oxygen vacancy near the a-SiO2/a-InGaZnO4 interface, depth in a-InGaZnO4 = 3.1 Å, relative to interface 2 | HISS (remark: one site in one model; a metastable level in HSE06; the glass itself may hold the carrier; a lower structure may be missing; the same calculation in HSE06 missed its lab check) | (+2/+1) charge transition level above the a-InGaZnO4 VBM: 3.05 eV
interstitial O atom in the vicinity of the a-Al2O3/a-InGaZnO4 interface, on the a-InGaZnO4 side, 1.5 Å from interface 1, bonds: 1 O at charge +2, 1 Al and 1 Ga at charge -2 | TASK (remark: one site in one model; a metastable level in HSE06; includes a wider rearrangement of the stack; not converged with the cell's size; its depth differs with its charge; the same calculation in HSE06 missed its lab check) | (0/-1) charge transition level above the a-InGaZnO4 VBM: 1.21 eV